With BLYP, we obtain for the (010) surface of ordered Ge<sub>0.5</sub>Si<sub>0.5</sub>P in Cm (slab thickness = 3.5 Å) a CBM depth below vacuum of 4.15 eV.
With DFT-PBE, we obtain for the (11-20) surface of rhombohedral antimony (slab thickness = 13.1 Å) (remark: doubtful) a density of electronic states g(E) within roughly 0.2 eV on either side of the Fermi level of 0.233 states/eV per atom.
Calculations on a neutral Al vacancy in AlN in I4/mmm (under -2% of biaxial strain in the (001) plane, 32-atom cell) with DFT-PBE yield a mean outward relaxation of the nearest neighbours around the defect of 0.081 Å and a largest displacement of a host atom of 0.110 Å.
With RPBE, we obtain for the (0001) surface of ordered In<sub>0.25</sub>Al<sub>0.75</sub> in P6<sub>3</sub>/mmc (slab thickness = 5.1 Å) (remark: doubtful: it includes the strain energy of another functional's geometry) a γ<sub>surf</sub> of 0.39 J m-2.